First-principles data

learned potential, on a structure that it relaxed and DFT didn't predicts that a (110) slab of LaCu₃Ni₄O₁₂ [#204] (slab: large) has an adsorption energy of H2O by a learned potential, on a structure that it relaxed and DFT didn't of -1.19 eV, an adsorption energy of NH3 by a learned potential, on a structure that it relaxed and DFT didn't of -1.36 eV and an adsorption energy of H2O less that of NH3 by a learned potential, on a structure that it relaxed and DFT didn't of 0.17 eV.